Calculated properties

| Formula | Space group | Case | Method | Result |
|---|---|---|---|---|
| CaBa2Sb2 | P-3m1 | on the lattice of Ba2SrSb2 | r2SCAN meta-GGA | elastic constant C33 43.42 GPa; elastic constant C44 15.44 GPa; Poisson's ratio (Hill average) 0.380; longitudinal speed of sound in a polycrystal 2.788 km/s; transverse speed of sound in a polycrystal 1.226 km/s; elastic Debye temperature 117.5 K |
| Ca2Cu2BiSb | P-4m2 | - | r2SCAN meta-GGA | elastic constant C33 113.9 GPa; elastic constant C44 30.41 GPa; Poisson's ratio (Hill average) 0.246; longitudinal speed of sound in a polycrystal 4.052 km/s; transverse speed of sound in a polycrystal 2.351 km/s; elastic Debye temperature 270.6 K |
| RbZnInCl6 | P312 | on the lattice of CsZnInCl6 | optPBE-vdW | elastic constant C33 14.26 GPa; elastic constant C44 4.89 GPa; Poisson's ratio (Hill average) 0.305; longitudinal speed of sound in a polycrystal 2.831 km/s; transverse speed of sound in a polycrystal 1.500 km/s; elastic Debye temperature 157.0 K |
| BaZnCd6 | P4/mmm | - | DFT (PBEsol) | elastic constant C33 80.90 GPa; elastic constant C44 12.41 GPa; Poisson's ratio (Hill average) 0.356; longitudinal speed of sound in a polycrystal 3.013 km/s; transverse speed of sound in a polycrystal 1.423 km/s; elastic Debye temperature 163.8 K |
| AlAgTi | P63/mmc | - | r2SCAN meta-GGA | elastic constant C33 172.0 GPa; elastic constant C44 51.40 GPa; Poisson's ratio (Hill average) 0.288; longitudinal speed of sound in a polycrystal 5.715 km/s; transverse speed of sound in a polycrystal 3.116 km/s; elastic Debye temperature 406.5 K |
| InRu4Nb3 | R-3m | - | HSE06 hybrid DFT | elastic constant C33 384.8 GPa; elastic constant C44 50.36 GPa; Poisson's ratio (Hill average) 0.370; longitudinal speed of sound in a polycrystal 5.641 km/s; transverse speed of sound in a polycrystal 2.563 km/s; elastic Debye temperature 344.2 K |
| Ni4BPb | P4/mmm | - | r2SCAN meta-GGA | elastic constant C33 244.0 GPa; elastic constant C44 32.72 GPa; Poisson's ratio (Hill average) 0.362; longitudinal speed of sound in a polycrystal 4.725 km/s; transverse speed of sound in a polycrystal 2.197 km/s; elastic Debye temperature 314.7 K |
| ZrHfAsP | P-6m2 | - | DFT (PBEsol) | elastic constant C33 248.4 GPa; elastic constant C44 135.4 GPa; Poisson's ratio (Hill average) 0.253; longitudinal speed of sound in a polycrystal 5.512 km/s; transverse speed of sound in a polycrystal 3.168 km/s; elastic Debye temperature 395.6 K |
| Ga2Al3N5 | I-4m2 | - | DFT (PBEsol) | elastic constant C33 276.0 GPa; elastic constant C44 167.6 GPa; Poisson's ratio (Hill average) 0.258; Vickers hardness (empirical estimate) 17.14 GPa; longitudinal speed of sound in a polycrystal 8.840 km/s; transverse speed of sound in a polycrystal 5.049 km/s |
| chromium dioxide (CrO2) | R3m | - | vdW-DF-cx | elastic constant C33 54.73 GPa; elastic constant C44 15.29 GPa; Poisson's ratio (Hill average) 0.251 |
| Co8W2NbTa | P3m1 | - | r2SCAN meta-GGA | elastic constant C33 503.1 GPa; elastic constant C44 101.5 GPa; Poisson's ratio (Hill average) 0.300; longitudinal speed of sound in a polycrystal 6.035 km/s; transverse speed of sound in a polycrystal 3.226 km/s; elastic Debye temperature 468.1 K |
| RuCoPt2Al6 | P3m1 | - | DFT (PBEsol) | elastic constant C33 288.9 GPa; elastic constant C44 68.37 GPa; Poisson's ratio (Hill average) 0.309; longitudinal speed of sound in a polycrystal 5.675 km/s; transverse speed of sound in a polycrystal 2.985 km/s; elastic Debye temperature 402.2 K |
| Al5Ni2Nb | I4/mmm | - | HSE06 hybrid DFT | elastic constant C33 252.4 GPa; elastic constant C44 110.2 GPa; Poisson's ratio (Hill average) 0.228; longitudinal speed of sound in a polycrystal 7.286 km/s; transverse speed of sound in a polycrystal 4.325 km/s; elastic Debye temperature 594.3 K |
| Al4Ni2CoIr | I4mm | - | DFT (PBEsol) | elastic constant C33 213.0 GPa; elastic constant C44 132.2 GPa; Poisson's ratio (Hill average) 0.347; longitudinal speed of sound in a polycrystal 5.864 km/s; transverse speed of sound in a polycrystal 2.838 km/s; elastic Debye temperature 413.4 K |
| δ-molybdenum mononitride | P63mc | - | DFT (PBEsol) | elastic constant C33 794.5 GPa; elastic constant C44 293.1 GPa; Poisson's ratio (Hill average) 0.235; longitudinal speed of sound in a polycrystal 8.557 km/s; transverse speed of sound in a polycrystal 5.034 km/s; elastic Debye temperature 775.4 K |
| Rb2TiClBr5 | I4mm | - | DFT (PBEsol) | elastic constant C33 19.06 GPa; elastic constant C44 8.90 GPa; Poisson's ratio (Hill average) 0.282; longitudinal speed of sound in a polycrystal 2.370 km/s; transverse speed of sound in a polycrystal 1.305 km/s; elastic Debye temperature 138.4 K |